bare β-Mo2N(001), ordered monolayer of the amine C18H39N (R-NH2 → RNH2*, R = octadecyl)
functional: r2SCAN+rVV10 on rev-vdW-DF2 geometries
remark: this kind of calculation missed its lab check; r2SCAN+rVV10's magnetism here may be an artefact
packing density with the lowest energy per molecule (out of 3.69 and 5.54): 3.69 molecules/nm²

diffusion of the pair of substitutional B and a vacancy on Si sites in bulk MnP-type NiSi
functional: RPBE
remark: not checked against measurements
migration barrier: 0.78 eV

non-crystalline Ga-Zn oxide of metal composition Ga:Zn = 2:1, O atom (bonded to 1 Ga and 3 Zn; 3.10 Å from the defect) at an O vacancy holding two H (charge +2; as one H on metal and a hydroxyl; the missing O was bonded to 2 Ga and 1 Zn; nearest metals Ga at 1.8 Å, Ga at 1.9 Å, Zn at 3.2 Å, Ga at 3.4 Å and Ga at 3.5 Å)
functional: HSE06 on r2SCAN geometries
remark: such values missed their lab check; a learned potential made the glass
quadrupole coupling C_Q of ¹⁷O: 3.57 MHz

rutile SnO2 in P42/mnm, As on O's site, charge +3, As relaxed off the site, like an interstitial beside a vacancy, no free-carrier scattering, averaged over directions
functional: PBEsol (partly with r2SCAN force constants) + T-matrix and Boltzmann transport
remark: the same calculation in r2SCAN missed its lab check on dopants that give free carriers; the defect's scattering is probably a little low
threshold defect concentration (lowering the lattice thermal conductivity at 300 K by 10%): 5.9e+18 cm⁻³
threshold defect concentration (lowering the lattice thermal conductivity at 300 K by 50%): 7.8e+19 cm⁻³

bare CoSi2(111), ending in a Si-Co-Si trilayer, ordered monolayer of the thiol C12H26S (R-SH → RS* + ½ H2, R = dodecyl), surface density 3.28 molecules per nm², 2 in each cell
functional: r2SCAN+rVV10 on rev-vdW-DF2 geometries
remark: this kind of calculation missed its lab check; such changes were mostly too negative
change in work function on coating: -1.65 eV

β-Si3N4(0001) with 6.0 NH2 and 6.0 NH per nm², Cl atom (in Cl4H3N2Si2; bonded to Si; one of 4 alike) of the adsorbed product of the step N-Si(SiCl3)Cl2* + N2H4 → N-Si(SiCl3)Cl(NHNH2)* + HCl (earlier: Si2Cl6 binds at N-H and loses Cl as HCl; SiCl3 = trichlorosilyl), coverage 0.67 per nm²
functional: PBEsol ΔSCF on r2SCAN+rVV10 geometries
remark: its lab check passed, but had no case like this; the product may have lower forms
core-level Cl 2p3/2 binding energy (from the vacuum level of the adsorbate-free surface, calibrated to one measured line): 204.58 eV

TiAlN2 in I41/amd, Cl trapped at a vacancy of Ti
functional: r2SCAN+rVV10 on rescaled r2SCAN geometries
remark: not checked against measurements; the small cell strains the interstitial, raising its energy; the lone vacancy reconstructs, with one Al atom moved from its own site to a site of Ti
log10 of the vacancies per host atom needed to trap half of the Cl (100 °C): -24.4
log10 of the vacancies per host atom needed to trap half of the Cl (400 °C): -13.4
log10 of the vacancies per host atom needed to trap half of the Cl (800 °C): -8.2

gas-phase ion-pair formation e⁻ + Zr(NH2)(NMe2) → Zr(NH2)⁻ + NMe2⁺ (rearranged) + e⁻
functional: PBE0-D3(BJ)//ωB97X-D3(BJ)
remark: not checked against measurements; a ground state's spin is unsure
thermochemical threshold energy at 0 K: 9.14 eV

t-HfO2 (101) slab in vacuum (P42/nmc, 6 cation layers), indexed on a 3.6 × 3.6 × 5.2 Å cell, with 2 H2O taken up on each face, doped with 2 Gd for Hf and 1 O vacancy per 45 Å² cell, dopants in the second cation layer at the face with the lower vacuum level before doping
functional: one-shot HSE06 on r2SCAN+rVV10 orbitals and geometries
remark: the same calculation in r2SCAN+rVV10 missed its lab check; the doped film is only metastable with the dopants in the middle
segregation energy from the film's middle (negative if favorable): 0.023 eV per Gd

SiH3SiH2SiH2–H bond-breaking step Si3H8* → SiH3SiH2SiH2* + H* on Si-terminated t-MoSi2(112) with 9.7 CO nm⁻² preadsorbed, simulation cell of 1.24 nm² in the surface plane
functional: r2SCAN+rVV10//rev-vdW-DF2
remark: the same calculation in rev-vdW-DF2 missed its lab check on clean surfaces' barriers; the layer has a lower arrangement that the search missed; the surface itself rearranges; counts from the reactant's rearranged layer; the top may be too high, as its layer is in a higher form than the reactant's; may include a further rebuilding of the surface; it binds differently on the clean surface; the top lies below the separated reactants or products
energy of the transition state less that on the clean surface, both relative to the gas: 0.18 eV

interstitial H near the interface of SiO2 on GaN(1-100), 0.1 Å into the amorphous SiO2 from interface 1, bonded to 1 N at charge +1, bonded to 1 N at charge -1, Fermi level at the VBM of GaN, against H2 molecules
functional: HSE
remark: one site in one model; the H stays a proton, with its electrons on the stack's own atoms; not checked against measurements
formation energy (charge 0): 0.96 eV
formation energy (charge -1): 3.91 eV

TiSi in Pnma, dissolved Y, rich limits set by the pure elements or spontaneous vacancies, ignoring other compounds
functional: optB86b-vdW on r2SCAN geometries
remark: the same calculation in r2SCAN missed its lab check
equilibrium activation energy of diffusion by Ti vacancies, from its most stable site (Ti-rich): 6.42 eV
equilibrium activation energy of diffusion by Ti vacancies, from its most stable site (Si-rich): 4.87 eV

H3PO4-assisted Si-Ge hydrolysis step in aqueous etching of SiGe (modeled by the SiH(OH)2-GeH3 cluster), associative pathway, 3 additional explicit waters, etchant concentration 1 mol/L
functional: ωB97M-V/SMD//B3LYP-D4
remark: this method missed its lab check; the change with temperature is unreliable; ωB97M-V's barriers for Ge and SiGe are far above those from measured etch rates
Gibbs energy barrier at 80 °C (largest rise from the reactants or any minimum reached first): 98.8 kJ/mol
log10 of the Eyring rate per bond in s⁻¹ (80 °C, 1 mol/L of etchant): -1.7
Gibbs energy barrier at 160 °C (largest rise from the reactants or any minimum reached first): 115.9 kJ/mol
log10 of the Eyring rate per bond in s⁻¹ (160 °C, 1 mol/L of etchant): -1.0

uncovered (100) face of Si0.5Ge0.5, reconstructed into asymmetric dimers with primitive (2×2) periodicity, F atom (in F5W; bonded to W; F-W 1.86 Å) of reacted WF6 (split into F5W (on Ge and Si) and F (on Si)), coverage = 0.82/nm2
functional: PBEsol ΔSCF on r2SCAN+rVV10 geometries
remark: not checked against measurements; one random arrangement of the alloy; other products may be lower; less sure, as electrons probably drifted into a level that the hole pulls down
core-level F 1s binding-energy shift (relative to F bonded to W in gaseous WF6): -3.81 eV

BH2OC(CH3)(CHC(CH3)(O))(ads) → BHOC(CH3)(CHC(CH3)(O))(ads) + H(ads) on Ir(111)
functional: harmonic transition-state theory on optB88-vdW//rev-vdW-DF2
remark: the same calculation in rev-vdW-DF2 missed its lab check on barriers; a lower, chelated state may have been missed; the barrier may be far too high, as the path may not begin at the reactant's lowest pose; an earlier saddle may be higher
log10 of the forward rate constant in s⁻¹ (200 °C): 10.0
log10 of the forward rate constant in s⁻¹ (300 °C): 10.5
log10 of the forward rate constant in s⁻¹ (400 °C): 10.9

4H-SiC(0001) with one OH on every top-layer Si atom, ordered monolayer of the silanetriol C6H8O3Si (O-H* + R-Si(OH)3 → O-Si(OH)2R* + H2O, R = phenyl), surface density 4.07 molecules per nm², 2 in each cell
functional: rev-vdW-DF2
remark: this kind of calculation missed its lab check; on the hexagonally stacked one of this polytype's two terraces; such tilts were far too large; the silanes aren't cross-linked
mean tilt of the tails from the surface normal: 29 degrees

gaseous AlH3(NH3), name: amminetrihydridoaluminium
functional: binary-encounter-Bethe (BEB) theory on Hartree-Fock orbitals with an ωB97M-V threshold
remark: this method missed its lab check
peak total electron-impact ionization cross section: 7.76 Å²

trinickel silicide (Ni3Si) in Pm-3m, cobalt diffusion via vacancies, on the Ni sublattice, in a pair with one Ni vacancy
functional: r²SCAN
Bader charge of Co (in the lowest state): -0.07 e
magnetic moment of Co (in the lowest state): 1.15 μB
relaxation volume (in the lowest state): -3.0 Å³
shortest Co-Si distance (in the lowest state): 2.43 Å
shortest Co-Ni distance (in the lowest state): 2.45 Å

Zn2SnO4 (P4122) with F on 3.12% of the O sites (1.5×10²¹ cm⁻³), periodic array of neutral dopants, site beside 3 Zn and 1 Sn, at the undoped r2SCAN lattice, site symmetry 1, no spin-orbit coupling
functional: r²SCAN
remark: not checked against measurements; another form is close in energy, and other methods may prefer it
Fermi level above the conduction band edge (undoped host with as many electrons in jellium): 1.388 eV

a-InGaZnO4 (cooling rate 270 K/ps), O atom (of a hydroxyl; neighbours Zn at 2.04 Å (which has 6 O), Zn at 2.06 Å (4 O), In at 2.24 Å (6 O); H at 0.975 Å; 0.98 Å from the defect) at interstitial H (charge +1; as a hydroxyl; nearest metals Zn at 2.4 Å, Zn at 2.5 Å, Ga at 2.6 Å, In at 2.8 Å and Zn at 2.8 Å), broadened by 1 eV, energy scale aligned to the experimental peak of ZnO
functional: LAK with a full core hole on r2SCAN geometries
remark: not checked against measurements; a learned potential made the glass; includes a lasting rearrangement of the glass
peak cross-section of the O K-edge absorption (1st of 2 peaks): 1.56 Mb
peak cross-section of the O K-edge absorption (2nd of 2 peaks): 1.09 Mb

adsorbate-free Co (0001) facet, surface Co atom (bonded to 9 Co, and to Mg of the adsorbate; 0.1 Å below the adsorbate-free surface's top heavy atom; one of 3 alike) beside intact adsorbed MgCp2, coverage = 1.19/nm2
functional: RPBE ΔSCF on r2SCAN+rVV10 geometries
remark: its lab check passed, but had no case like this; partly dissociated, with a bond stretched by over 18%; its calibration, in a metal, may not carry over; at best metastable, as a reacted form is lower; about the mean of a spin-split line
core-level Co 2p3/2 binding energy (from the Fermi level, calibrated to one measured line): 778.17 eV

the reaction Ru(Me-amd)* → Ru(CH3NC(CH3)NCH2)* + H* on Al/Ru-terminated RuAl(110), Me-amd: N,N'-dimethylacetamidinate
functional: RPBE//rev-vdW-DF2
remark: this method puts whole depositions too far uphill
reaction energy (each species adsorbed separately): 0.19 eV

Ru(CO) adsorbed on Ru/Si-terminated CsCl-type RuSi(110) precovered with 8.2 SiCl per nm², 0.97 nm² cell
functional: rev-vdW-DF2
remark: this method missed its lab check on clean surfaces; the layer rearranges into a higher form than its reference, and a lower one may exist; the layer has a lower arrangement that the search missed; the search may have missed a lower arrangement of the layer; the layer is metastable
formation energy (against Ru(s), CH4(g), H2O(g) and H2(g)): -0.79 eV
change in adsorption energy from the clean surface (positive if weaker): -3.38 eV

the aqueous oxidation of the Ge-H bond of Ge(GeH3)3-H (a cluster model of germanium) by ClO⁻, 3 further explicit waters, etchant at 1 mol/L, one-step oxidation
functional: ωB97M-V/SMD//B3LYP-D4
remark: this method missed its lab check; the change with temperature is unreliable; B3LYP-D4 and ωB97M-V disagree, so the saddle may be misplaced; only the oxidant's O transfer was searched, and its Cl transfer may be much faster; ωB97M-V's barriers for Ge and SiGe are far above those from measured etch rates
Gibbs energy barrier at 80 °C (largest rise from the reactants or any minimum reached first): 117.6 kJ/mol
log10 of the Eyring rate per bond in s⁻¹ (80 °C, 1 mol/L of etchant): -4.5